DFT results

Calculations on an In atom (neighbours O at 2.04, 2.11, 2.14, 2.19 and 2.19 Å; nearest metal In at 3.11 Å; 2.82 Å from the defect) at interstitial H (charge 0; as H on metal; nearest metals Zn at 1.7 Å, In at 2.2 Å, In at 2.8 Å, In at 3.0 Å and Ga at 3.2 Å) in amorphous In-Ga-Zn-O (In:Ga:Zn = 10:1:1) with LAK on r2SCAN geometries (remark: a learned potential made the glass; the structure isn't a minimum in HSE06; this form is never the stable one in HSE06) yield a net s spin on the atom (in its PAW sphere) of -0.002 electrons, a net p spin on the atom (in its PAW sphere) of -0.003 electrons and a net d spin on the atom (in its PAW sphere) of 0.000 electrons.
Calculations on F⁻ formation from gas-phase MoF3Cl3⁻ by neutral loss of MoF2Cl3 with ωB97M-V//ωB97X-D3(BJ) (remark: not checked against measurements) yield a dissociation energy at 0 K of 4.46 eV.
Calculations on C2H4 adsorbed on δ-Ni2Si(100) (b < a < c setting) with Ni termination with detailed balance with unit sticking on optB88-vdW//rev-vdW-DF2 (remark: the same calculation in rev-vdW-DF2 missed its lab check on binding energies) yield a log10 of the desorption rate constant in s⁻¹ (200 °C) of 2.7, a log10 of the desorption rate constant in s⁻¹ (300 °C) of 4.9 and a log10 of the desorption rate constant in s⁻¹ (400 °C) of 6.5.
Calculations on the gas-phase reaction Ru(allyl)2(CO)2 + NH3 → Ru(allyl)(NH2)(CO)2 + propene with transition-state theory on CCSD(T)//PBE0-D3(BJ) (remark: not checked against measurements; the saddle lies below the separated products; the barrier from the reactants' complex may be much higher) yield a log10 of the rate per molecule in s⁻¹ under 100 Pa of the co-reactant (200 °C) of -6.7, a log10 of the rate per molecule in s⁻¹ under 100 Pa of the co-reactant (300 °C) of -5.1 and a log10 of the rate per molecule in s⁻¹ under 100 Pa of the co-reactant (400 °C) of -4.0.
With r2SCAN-D4//ωB97X-D3(BJ), we obtain for the gas-phase ion-pair formation e⁻ + GeCl3(Me-amd) → GeCl3⁻ + Me-amd⁺ (rearranged) + e⁻ (Me-amd: N,N'-dimethylacetamidinato) (remark: not checked against measurements) a thermochemical threshold energy at 0 K of 7.60 eV.
With r2SCAN+rVV10//rev-vdW-DF2, we obtain for the reaction TiCl3* → TiCl2* + Cl* on Al-terminated γ-TiAl(110) (remark: this method puts whole depositions too far uphill; the energy of spin polarization is rev-vdW-DF2's; the slab's lower magnetic state isn't used) a reaction energy (each species adsorbed separately) of 0.39 eV.
With r2SCAN+rVV10//rev-vdW-DF2, we obtain for the reaction CH3C(CH)CH2* → CH3C(CH)CH* + H* on N-terminated ε-TaN(10-11) (remark: the same calculation in rev-vdW-DF2 missed its lab check) an activation barrier from the adsorbed reactant of 0.68 eV.
With r2SCAN+rVV10//rev-vdW-DF2, we obtain for CF* → C* + F* on Cu(111) (remark: the same calculation in rev-vdW-DF2 missed its lab check) an activation barrier from the adsorbed reactant of 1.66 eV.
Calculations on 2H-MoSe2 (P63/mmc) with 12.5% of the Mo atoms replaced by Ta (2.0×10²¹ cm⁻³) (layered bulk, neutral dopants in a periodic supercell, undoped r2SCAN+rVV10 lattice parameters, without SOC) with HSE06 on r2SCAN+rVV10 geometries (remark: this method missed its lab check) yield a calculated change in the band gap (undoped host with as many holes in jellium) of -0.051 eV.
Calculations on gaseous MoCl3Br2 (name: dibromotrichloromolybdenum) with binary-encounter-Bethe (BEB) theory on Hartree-Fock orbitals with an ωB97M-V threshold (remark: not checked against measurements; its ionization threshold is unsure; Hartree-Fock's electronic state may differ from DFT's) yield an electron-impact ionization rate coefficient (Maxwellian electrons, kT = 2 eV) of 3.8e-16 m³/s, an electron-impact ionization rate coefficient (Maxwellian electrons, kT = 3 eV) of 3.6e-15 m³/s, an electron-impact ionization rate coefficient (Maxwellian electrons, kT = 5 eV) of 2.6e-14 m³/s and an electron-impact ionization rate coefficient (Maxwellian electrons, kT = 10 eV) of 1.4e-13 m³/s.
With r2SCAN, we obtain for a Zn atom (bonded to 4 O; 3.38 Å from the defect) at interstitial H (charge +1; as a hydroxyl; nearest metals Ga at 2.4 Å, Zn at 2.5 Å, Zn at 2.6 Å, Zn at 3.1 Å and Ga at 3.2 Å) in amorphous In-Ga-Zn-O (In:Ga:Zn = 5:1:3) (remark: such values missed their lab check; a learned potential made the glass; includes a lasting rearrangement of the glass) a quadrupole coupling C_Q of ⁶⁷Zn of 27.1 MHz and a field-gradient asymmetry η of 0.55.
With PBE0-D3(BJ), we obtain for the gas-phase reaction AlH(CH3)Cl → AlHCl + CH3 (remark: not checked against measurements) a reaction enthalpy at 298 K of 333.4 kJ/mol and a reaction entropy at 298 K and 1 bar of 141 J/(mol K).